PBEsol run on monoclinic Fe₉Ge in #12 finished: shortest distance from Fe to its first shell of neighbours = 2.406 Å, longest distance from Fe to its first shell of neighbours = 2.904 Å
r²SCAN run on trigonal Ba₂SrFe₃O₉ in #164, shear strain of +1.5% between the [112̄0] and [11̄00] directions (remark: doubtful: the cells may differ in a second way, such as a distortion that only some of them made, so their differences needn't come from the stated change) finished: shortest distance from Fe to its first shell of neighbours = 1.873 Å, longest distance from Fe to its first shell of neighbours = 2.063 Å